Calculated properties

Formula & Case & Functional & Remark & Segregation energy at the most favourable site relative to the corresponding bulk Al$_3$Sc site, negative if bound [eV] \\
\hline
nickel on the Al sublattice at the Σ5 (210)[001] symmetric tilt grain boundary in L1₂-ordered Al$_3$Sc & areal solute density 0.89 atoms/nm² & PBEsol & not checked against measurements & -0.91 \\